First-principles data

Calculations on the Mg_B-V_N complex in zinc-blende BN (charge +1, spin 1/2, about C3v symmetry, nucleus: B with 4 N at 1.55 to 1.57 Å, 2.56 Å from the atom with the most spin, mean of 3 alike) with DFT-HSE06 (remark: in a test radical the isotropic part was over 25% off the all-electron value) yield an isotropic component of the boron-11 hyperfine interaction of 2.36 MHz and an axial part b of the boron-11 hyperfine tensor (where A∥ = a + 2b) of 0.73 MHz.